DFT results

A two-dimensional structure of Hf2Zr2Se3S5 was studied in PBE, where its electron affinity χ equals 5.20 eV.
In experiments on MgO (Fm-3m), the electron affinity is 1 eV. magnesium monoxide (110) (6.0 Å thin film) was studied in revTPSS, where its electron affinity χ equals 2.58 eV.
Within rVV10, a two-dimensional structure of rhombohedral SnZnSSe [#160] (2 monolayers) (remark: doubtful) is found to have an electron affinity χ of 4.11 eV.
The (11-20) surface of Na6SbBi [P-6m2] (13.6 Å film) was studied in HSE06+D3(BJ), where its electron affinity χ equals 3.33 eV.
A two-dimensional structure of orthorhombic plumbous bromide [#64] (4 monolayers) was studied in LAK, where its electron affinity χ equals 4.14 eV.
rocksalt magnesium monosulfide (001) [#225] (12.9 Å thin film) was studied in r2SCAN, where its electron affinity χ equals 2.35 eV.
A two-dimensional structure of orthorhombic diantimony trisulfide [#62] (3 monolayers) was studied in PBE, where its electron affinity χ equals 4.35 eV.
rhombohedral InAlPAs (11-20) [#160] (4.1 Å thin film) was studied in HSE06@PBE, where its electron affinity χ equals 3.36 eV.